[r2SCAN+U] trigonal F6KNaPu (space group P-31c): absolute local spin moment on Pu including SOC = 3.36 Bohr magnetons, total spin magnetization with SOC = 3.86 μB per formula unit